DFT results

| compound | space group | theory | mean atomic volume [Å³ per atom] |
|---|---|---|---|
| Al₆NAs₅ | P3m1 | LDA | 20 |